DFT results

Formula & Space group & System & Functional & Remark & Result \\
\hline
LaCoGe2 & - & (001) film, about 8 Å thick & DFT-HSE06 & - & WF 4.1 eV \\
In3Ga3STe5 & Cm & sheet, 1 layer & r²SCAN+D3(BJ) & doubtful & VBM depth below vacuum 5.4 eV \\
PtSeTe & P21/m & - & DFT (LDA) & - & density of states within about 0.4 eV of the Fermi energy 0.351 states/eV per atom \\
monoclinic Ga2SSeTe & #9 & - & DFT-PBEsol & - & S-wave velocity of the polycrystalline material 1.970 km s⁻¹; Debye temperature (elastic) 219.0 K \\
tetragonal europium hydride bromide (EuHBr) & #129 & - & DFT-r2SCAN & - & stiffness matrix element C13 28.42 GPa; stiffness matrix element C33 39.93 GPa; stiffness matrix element C44 30.11 GPa; maximum local spin moment 6.816 Bohr magnetons; Poisson's ratio (Hill) 0.240 \\
Zn3Sn5O8 & P4mm & - & GW (G0W0 from r²SCAN) & - & theoretical band-gap energy 1.9 eV \\
La9CoNi2Bi3 & P-3m1 & - & DFT-PBEsol & - & density of states within about 0.4 eV of the Fermi energy 1.074 states/eV per atom \\
HfTa5Mo6 & Immm & (001) surface, 20.4 Å film & DFT-HSE06 & - & theoretical band-gap energy 0.0 eV \\
triclinic strontium magnesium molybdenum oxide (Sr2MgMoO6) & #2 & point defect Cl_O (site 1 of 3), on 1 of 24 sublattice sites & mBEEF & doubtful & total magnetic moment per cell 0.105 Bohr magnetons; maximum local spin moment 0.330 Bohr magnetons \\
monoclinic Hg2SrZnO4 & #10 & - & DFT (LDA) & doubtful: it includes the strain energy of another functional's geometry & mixing enthalpy with respect to R-3m HgZnO2 and R-3m HgSrO2 67.90 meV/atom \\
orthorhombic Sr2Rh5Sb4 & #69 & point defect Ge_Sb, on 1 of 12 sublattice sites & r²SCAN+SOC & doubtful: a reported test of magnetic order or of stability may not show what is said of it & density of states within about 0.4 eV of the Fermi energy 0.489 states/eV per atom \\
tetragonal NbRh5Si & #123 & point defect Ir_Rh (11-fold site), on 1 of 20 sublattice sites & HISS & - & density of states within about 0.4 eV of the Fermi energy 0.465 states/eV per atom \\
CrNi7 & P4/mmm & neutral Cr vacancy, 32-atom cell & DFT-PBEsol & doubtful & density of states within about 0.4 eV of the Fermi energy 1.564 states/eV per atom \\
monoclinic Ag2CdSiSe2Te2 & #5 & point defect Ga_Si, on 1 of 4 sublattice sites & DFT-HSE06 & doubtful: a missing or small moment may come from starting with too little spin, or none & theoretical largest E_g near the Fermi energy 1.181 eV; theoretical occupied-unoccupied gap 0.000 eV \\
MAX-phase V2GaC & - & point defect Ir_Ga, doped with 12.5% iridium & DFT-r2SCAN & - & density of states within about 0.4 eV of the Fermi energy 0.548 states/eV per atom \\
rhombohedral In3N2P & #146 & neutral point defect V_P (site 1 of 2), supercell size: 24 atoms, reference: pure elements & DFT-r2SCAN & - & formation energy E_f 1.9 eV \\